First-principles data

Li2 S6 Si1 Y2 (Cc); DFT (PBEsol); average volume per atom: 21.3 Å3/atom
Cd3 S1 Te4 Zn2 (Cm), at 1 GPa; r2SCAN meta-GGA; calculated band-gap energy: 1.26 eV
CoAu3Sn4 (P-3m1); r2SCAN+rVV10; average volume per atom: 20.7 Å3/atom
Pb1 Se4 Te2 Zn5 (P3m1); B3LYP; calculated band-gap energy: 0.99 eV
Au1 Pd5 (C2/m); EAM (force field); lowest zone-center optical phonon frequency (negative if imaginary): 76.62 cm⁻¹
PtFe15 (Pm-3m); DFT (PBEsol); heat of formation: 0.00 eV/atom
Mg1 Se2 Te4 Zn5 (P3m1), uniaxial [1-100] strain of +0.75%; M06-SX; calculated band-gap energy: 1.73 eV
Cs3SeO4F (I4/mcm); DFT (PBEsol); average volume per atom: 21.7 Å3/atom
La8Pt2Se2TeS3 (C2/m), -2.25% biaxial strain in the (100) plane, other dimensions held; DFT (PBEsol); near-Fermi-level density of states (DOS, window half-width ≈ 0.4 eV): 0.593 states/eV per atom; energy difference ΔE with respect to the unstrained lattice: 18.12 meV/atom; average in-plane stress (σ<sub>xx</sub> + σ<sub>yy</sub>)/2 (tensile > 0): -5.220 GPa
stannite copper cadmium tin sulfide (I-42m), uniaxial [100] strain of -1%; MS0; average volume per atom: 21.3 Å3/atom
GeBi6Te10 (R-3m); PET-MAD-S 1.6+D3(BJ) (machine-learned potential); average volume per atom: 33.9 Å3/atom
Al2 Ru1 (I4/mmm), uniaxial [110] strain of +1%; TASK; spectral reflectance at 589 nm: 39.96 %; real part of the complex refractive index at 589 nm: 4.322; optical extinction coefficient at a wavelength of 589 nm: 0.686; real part of the complex refractive index at 193 nm: 2.201; optical extinction coefficient at a wavelength of 193 nm: 2.478
C<sub>9</sub>H<sub>10</sub>P<sub>2</sub> (P2<sub>1</sub>); SCAN+rVV10 (remark: doubtful: it includes the strain energy of another functional's geometry); heat of formation: 0.07 eV/atom
MgMn2GeO6 (R3); r2SCAN meta-GGA (remark: not the ground state); hole effective mass m<sub>h</sub>* harmonically averaged over directions: 1.172 m_0; largest single-site spin moment (m<sub>max</sub>): 4.369 Bohr magnetons
Ag2 Co1 Cu1 (P4/mmm); r2SCAN meta-GGA (remark: doubtful); Fermi velocity averaged over the Fermi surface: 5.191 10⁵ m/s; spin polarisation in the vicinity of the Fermi level: -37.54 %
Co2 Ge1 Ru2 Si1 (P4mm); PBEsol+DMFT; maximum long-time d-shell magnetic moment in the paramagnetic phase: 0.473 Bohr magnetons; largest instantaneous d-shell magnetic moment: 1.520 Bohr magnetons; quasiparticle mass enhancement factor m*/m<sub>b</sub>: 1.537